First-principles data

2H-MoS2 (P63/mmc) substitutionally doped with titanium to 7.7×10²⁰ cm⁻³ (4.17% of the molybdenum sites), bulk layered crystal, periodic array of neutral dopants, at the undoped r2SCAN+rVV10 lattice, no spin-orbit coupling by LAK on r2SCAN+rVV10 geometries (remark: not checked against measurements; its carriers just fill a band of the ordered array, and might be free in a random alloy) -> Ec(K) − E_CBM in the undoped host 0.039 eV, Δ(E_K − E_CBM) of the conduction valley at K on doping 0.010 eV
2H-MoTe2 (P63/mmc) substitutionally doped with hafnium to 5.4×10²⁰ cm⁻³ (4.17% of the molybdenum sites), bulk layered crystal, periodic array of neutral dopants, at the undoped r2SCAN+rVV10 lattice, site symmetry mm2, no spin-orbit coupling by TASK on r2SCAN+rVV10 geometries (remark: not checked against measurements; another form is close in energy, and other methods may prefer it) -> Ec(K) − E_CBM in the undoped host 0.027 eV, Δ(E_K − E_CBM) of the conduction valley at K on doping 0.028 eV, undoped-host depth of the valence-band extremum at K below the valence-band edge 0.038 eV, doping-induced change in the energy separation between the valence band maximum and the valence valley at K -0.053 eV